DFT results

AgZn2InS4 (space group I-42m, tetragonal) by r2SCAN+U, scaled to measurement => energy of Mn²⁺'s emission from r2SCAN+U 2.05 eV
BaSrMgTeO6 (space group F-43m, cubic) by r2SCAN+U, scaled to measurement => energy of Mn²⁺'s emission from r2SCAN+U 2.14 eV
BaCaCl4 (space group P2/c) by r2SCAN+U, scaled to measurement => energy of Mn²⁺'s emission from r2SCAN+U 2.11 eV
Na2ZnAlF7 (space group Imma) by r2SCAN+U, scaled to measurement => energy of Mn²⁺'s emission from r2SCAN+U 2.04 eV
potassium calcium triiodide (space group Cmcm, orthorhombic) by r2SCAN+U, scaled to measurement => energy of Mn²⁺'s emission from r2SCAN+U 2.08 eV
CaRh2O4 (space group Pnma, orthorhombic) by r2SCAN+U, scaled to measurement => energy of Mn²⁺'s emission from r2SCAN+U 2.30 eV
double perovskite Ca2AlTaO6, ion: Mn2+, site: Ca by r2SCAN+U, scaled to measurement (remark: relaxed in a mixed state, so perhaps too high) => energy of Mn²⁺'s emission from r2SCAN+U 2.597 eV
double perovskite Ba2MgTeO6 by r2SCAN+U, scaled to measurement => energy of Mn²⁺'s emission from r2SCAN+U 2.24 eV
MgZnB2O5 (space group P-1, triclinic) by r2SCAN+U, scaled to measurement => energy of Mn²⁺'s emission from r2SCAN+U 1.79 eV
MgSnTeO6 (space group P-31c) by r2SCAN+U, scaled to measurement => energy of Mn²⁺'s emission from r2SCAN+U 2.16 eV
BaCaGaF7 (space group P2/c, monoclinic) by r2SCAN+U, scaled to measurement => energy of Mn²⁺'s emission from r2SCAN+U 2.37 eV
MgC2S2O6F6 (space group R-3) by r2SCAN+U, scaled to measurement => energy of Mn²⁺'s emission from r2SCAN+U 1.99 eV
NaCaAlF6 (space group P321, trigonal) by r2SCAN+U, scaled to measurement => energy of Mn²⁺'s emission from r2SCAN+U 2.38 eV
double perovskite Ba2CaTeO6 by r2SCAN+U, scaled to measurement => energy of Mn²⁺'s emission from r2SCAN+U 2.35 eV
MgBe2Se3 (space group Cc) by r2SCAN+U, scaled to measurement => energy of Mn²⁺'s emission from r2SCAN+U 2.15 eV
double perovskite Ca2ScTaO6 by r2SCAN+U, scaled to measurement => energy of Mn²⁺'s emission from r2SCAN+U 2.02 eV